DFT results

SiCl4 adsorbed on bare TiN(100), coverage 0.86 per nm², intact by rev-vdW-DF2 (remark: at best metastable, as a reacted form is lower in r2SCAN+rVV10) -> shortest bond from adsorbate Si to surface N 1.74 Å